Computed values

Task: estimate the MACE-MPA-0 (machine-learned potential) result for D03 Fe₃Co (#225).
Answer: energy of mixing from Fe and Co in the Im-3m structure -45.88 meV/atom